Computed values

* CaHMnN [P4/nmm]: r2SCAN+rVV10 formation energy -0.70 eV/atom